Task: estimate the DFT (PBEsol) result for orthorhombic Sc4PSeS2 (Imma) (Imma order with 62% unlike pairs).
Answer: heat of formation -1.82 eV atom⁻¹

Q: What does rev-vdW-DF2 give for InAlSe3 (Cmc21)?
A: The heat of formation is -0.68 eV atom⁻¹.

Q: What does r2SCAN+D3(BJ) give for rhombohedral Te2As2Se (R-3m)?
A: The heat of formation is -0.05 eV atom⁻¹.

Task: estimate the DFT (PBEsol) result for orthorhombic KInSe (Cmcm).
Answer: heat of formation -0.78 eV atom⁻¹

Task: estimate the optPBE-vdW result for tetragonal Zr2TaCu3 (P4/mmm) (remark: doubtful: it includes the strain energy of another functional's geometry).
Answer: heat of formation -0.01 eV atom⁻¹

Task: estimate the WC result for rhombohedral LaLuCu2O6 (R32) (remark: doubtful: it includes the strain energy of another functional's geometry).
Answer: heat of formation -2.17 eV atom⁻¹

Q: What does BEEF-vdW give for rhombohedral Mg4PdCu2 (R-3m)?
A: The heat of formation is -0.24 eV atom⁻¹.

Q: What does RPA@r2SCAN give for PtPdSi4 (R-3m)?
A: The heat of formation is -0.22 eV atom⁻¹.

Q: What does HSE06 hybrid DFT give for trigonal Ga2AlAs2P (P3m1)?
A: The heat of formation is -0.53 eV atom⁻¹.

Q: What does mBEEF give for hexagonal WTa3S8 (P-6m2) (remark: doubtful: it includes the strain energy of another functional's geometry)?
A: The heat of formation is -0.95 eV atom⁻¹.

Task: estimate the LAK result for trigonal TiSi3TaC5 (P3m1) (remark: doubtful: it includes the strain energy of another functional's geometry).
Answer: heat of formation -0.16 eV atom⁻¹

Q: What does HSE06 hybrid DFT give for hexagonal CaRh3Ge2 (P6/mmm)?
A: The heat of formation is -0.90 eV atom⁻¹.